At the r2SCAN meta-GGA level, the 24 Zn atoms in low-density amorphous InGaZnO4 (5.24 g/cm³) (quenched sample no. 3, free of defects) (remark: not checked against measurements; a learned potential made the glass) shows an average initial-state Zn 1s binding energy shift of the 21 atoms coordinated by 4 O, relative to the average over all Zn atoms of -0.06 eV.

At the r2SCAN meta-GGA level, the 60 Zn atoms in amorphous Ga-Zn oxide (Ga:Zn = 1:5) (defect-free, quenched sample 2) (remark: not checked against measurements; a learned potential made the glass) shows an average initial-state Zn 1s binding energy shift of the 4 atoms coordinated by 3 O, relative to the average over all Zn atoms of 0.89 eV, an average initial-state Zn 1s binding energy shift of the 50 atoms coordinated by 4 O, relative to the average over all Zn atoms of -0.05 eV and an average initial-state Zn 1s binding energy shift of the 6 atoms coordinated by 5 O, relative to the average over all Zn atoms of -0.16 eV.

At the r2SCAN meta-GGA level, the 14 Zn atoms in amorphous In-Ga-Zn oxide (In:Ga:Zn = 3:1:1) (defect-free, quenched sample 1) (remark: not checked against measurements; a learned potential made the glass) shows an average initial-state Zn 1s binding energy shift of the 10 atoms coordinated by 4 O, relative to the average over all Zn atoms of -0.02 eV and an average initial-state Zn 1s binding energy shift of the 3 atoms coordinated by 5 O, relative to the average over all Zn atoms of -0.06 eV.

At the r2SCAN meta-GGA level, the 36 Zn atoms in amorphous oxide of In and Zn in the atomic ratio 1:1 (quenched sample no. 4, free of defects) (remark: not checked against measurements; a learned potential made the glass) shows an average initial-state Zn 1s binding energy shift of the 32 atoms coordinated by 4 O, relative to the average over all Zn atoms of 0.00 eV and an average initial-state Zn 1s binding energy shift of the 4 atoms coordinated by 5 O, relative to the average over all Zn atoms of 0.04 eV.

At the r2SCAN meta-GGA level, the 24 Zn atoms in amorphous InGaZnO_x (In/Ga/Zn molar ratio 1/3/2) (quenched sample no. 5, free of defects) (remark: not checked against measurements; a learned potential made the glass) shows an average initial-state Zn 1s binding energy shift of the 21 atoms coordinated by 4 O, relative to the average over all Zn atoms of 0.00 eV and an average initial-state Zn 1s binding energy shift of the 3 atoms coordinated by 5 O, relative to the average over all Zn atoms of 0.03 eV.

At the r2SCAN meta-GGA level, the 24 Zn atoms in amorphous oxide of In and Zn in the atomic ratio 2:1 (quenched sample no. 2, free of defects) (remark: not checked against measurements; a learned potential made the glass) shows an average initial-state Zn 1s binding energy shift of the 21 atoms coordinated by 4 O, relative to the average over all Zn atoms of 0.05 eV and an average initial-state Zn 1s binding energy shift of the 3 atoms coordinated by 5 O, relative to the average over all Zn atoms of -0.38 eV.

According to r2SCAN meta-GGA, the 48 Zn atoms in amorphous oxide of Ga and Zn in the atomic ratio 1:2 (quenched sample no. 1, free of defects) (remark: not checked against measurements; a learned potential made the glass) has an average initial-state Zn 1s binding energy shift of the 41 atoms coordinated by 4 O, relative to the average over all Zn atoms of 0.03 eV and an average initial-state Zn 1s binding energy shift of the 6 atoms coordinated by 5 O, relative to the average over all Zn atoms of -0.18 eV.

According to r2SCAN meta-GGA, the 48 Zn atoms in amorphous oxide of In and Zn in the atomic ratio 1:2 (quenched sample no. 1, free of defects) (remark: not checked against measurements; a learned potential made the glass) has an average initial-state Zn 1s binding energy shift of the 39 atoms coordinated by 4 O, relative to the average over all Zn atoms of 0.03 eV and an average initial-state Zn 1s binding energy shift of the 8 atoms coordinated by 5 O, relative to the average over all Zn atoms of -0.19 eV.